Simulation summary

compound, space group, case, theory, result, lab value
SrFeCO2, P4/mmm, -, DFT-PBEsol, electronic density of states near the Fermi level (within about 0.2 eV) 0.360 states/eV per atom; electron spin polarization in an energy window around EF -1.72 %; largest on-site spin moment 2.013 Bohr magnetons, -
VYO4, I41/amd, -, PBE+U, ΔHf -3.21 eV/atom, -
Cd3SeTe2, I-4m2, +1.6% biaxial strain in the (001) plane, DFT-PBEsol, unit-cell edge length a 4.579 angstrom; lattice parameter c 18.55 angstrom; theoretical density 5.733 g/cm³; average distance from each atom to its closest neighbor 2.743 angstrom; shortest bond length from Se to its first coordination sphere 2.681 angstrom; first-shell Se bond distance (max.) 2.681 angstrom, -
ordered GaP0.75As0.25, Pmm2, -, DFT (LDA), theoretical density 4.588 g/cm³; average distance from each atom to its closest neighbor 2.346 angstrom; unit-cell edge length a 3.855 angstrom; b-axis length 7.711 angstrom; lattice parameter c 5.439 angstrom; mean Ga-site bond distance (CN = 4) 2.359 angstrom, -
ordered W0.5Mo0.5Ru3, P-6m2, +2% uniaxial strain along [0001], PET-OMAD-S (machine-learned potential), atomic volume 13.9 Å³/atom, -
FeNbSb, F-43m, -, DFT-r2SCAN, ΔHf -0.27 eV/atom, -
Ga2NAs, Cm, -1% biaxial strain in the (001) plane, DFT-r2SCAN, electronic density of states near the Fermi level (within about 0.4 eV) 0.057 states/eV per atom; E_strain 2.052 meV per atom; average in-plane stress (σxx + σyy)/2 (tensile > 0) -1.947 GPa, -
ordered AlP0.25Sb0.75, Amm2, -, PET-OMat-S (machine-learned potential), ΔHf -0.21 eV/atom, -
SiC, P63/mmc, +1% uniaxial strain along [11-20], DFT-r2SCAN, electronic density of states near the Fermi level (within about 0.2 eV) 0.102 states/eV per atom, -
ordered Ge0.75Sn0.25, P-3m1, +0.8% biaxial strain in the (0001) plane, DFT-r2SCAN, E_strain 1.471 meV per atom; average in-plane stress (σxx + σyy)/2 (tensile > 0) 1.138 GPa, -
LaScO3, R32, -, SevenNet-l3i5 (machine-learned potential), ΔHf -3.39 eV/atom, -
WMo5, P4/mmm, -1.6% uniaxial strain along [001], MACE-MPA-0 (machine-learned potential), atomic volume 15.6 Å³/atom, -
HfW3O8, P2/m, -, DFT-r2SCAN, electronic density of states near the Fermi level (within about 0.4 eV) 0.367 states/eV per atom, -
BaCaNb2O6, P4/mmm, -, SevenNet-0 (machine-learned potential), ΔHf -2.74 eV/atom, -
SnGe2Te3, Cm, -, DFT-PBE, ΔHf -0.15 eV/atom, -
HgO, F-43m, -, DFT-PBEsol, theoretical density 10.14 g/cm³; average distance from each atom to its closest neighbor 2.258 angstrom; unit-cell edge length a 5.216 angstrom; mean Hg-site bond distance (CN = 4) 2.258 angstrom, "HgO (red, orthorhombic, Pnma): density = 11.1 g/cm³ (298 K)"